First-principles data

polar o-phase (Pca21) ZrO2 (001) film with 6 layers of metal ions and vacuum on both sides, polarization along c, 1×2 surface cell, positive and negative polar surfaces bearing 2 OH⁻ and 2 H⁺ respectively, In-doped (2 on Zr sites, with 1 O vacancy, per 53 Å² cell), dopants in the surface cation layer on the negative side; r2SCAN+rVV10 (remark: not checked against measurements); layer-resolved mean bond-vector change on doping, cation layer 1 from the positive polar surface: 0.01 Å; layer-resolved mean bond-vector change on doping, cation layer 2 from the positive polar surface: 0.01 Å; layer-resolved mean bond-vector change on doping, cation layer 3 from the positive polar surface: 0.02 Å; layer-resolved mean bond-vector change on doping, cation layer 4 from the positive polar surface: 0.06 Å; layer-resolved mean bond-vector change on doping, cation layer 5 from the positive polar surface: 0.24 Å; layer-resolved mean bond-vector change on doping, cation layer 6 from the positive polar surface: 0.75 Å
a free-standing (010) film of 6 cation layers cut from polar orthorhombic (Pca21) HfO2, polar axis c, 2×1 cell, bare, doped with 1 Ti for Hf per 53 Å² cell, dopants in the second cation layer at the face with the higher vacuum level before doping; r2SCAN+rVV10 (remark: not checked against measurements); layer-resolved mean bond-vector change on doping, cation layer 1 from the higher-E_vac face of the pristine film: 0.08 Å; layer-resolved mean bond-vector change on doping, cation layer 2 from the higher-E_vac face of the pristine film: 0.11 Å; layer-resolved mean bond-vector change on doping, cation layer 3 from the higher-E_vac face of the pristine film: 0.07 Å; layer-resolved mean bond-vector change on doping, cation layer 4 from the higher-E_vac face of the pristine film: 0.02 Å; layer-resolved mean bond-vector change on doping, cation layer 5 from the higher-E_vac face of the pristine film: 0.01 Å; layer-resolved mean bond-vector change on doping, cation layer 6 from the higher-E_vac face of the pristine film: 0.01 Å
polar o-phase (Pca21) ZrO2 (100) film with 6 layers of metal ions and vacuum on both sides, dysprosium substituted for zirconium in the second cation layer, 2 Dy and 1 oxygen vacancy per 51 Å² (1×2) cell, bare surfaces, polar axis along c; r2SCAN+rVV10 (remark: not checked against measurements; the doped film is only metastable); mean change on doping in the bond vectors of cation layer 1, counted from the face near the dopants: 0.42 Å; mean change on doping in the bond vectors of cation layer 2, counted from the face near the dopants: 0.34 Å; mean change on doping in the bond vectors of cation layer 3, counted from the face near the dopants: 0.12 Å; mean change on doping in the bond vectors of cation layer 4, counted from the face near the dopants: 0.04 Å; mean change on doping in the bond vectors of cation layer 5, counted from the face near the dopants: 0.02 Å; mean change on doping in the bond vectors of cation layer 6, counted from the face near the dopants: 0.01 Å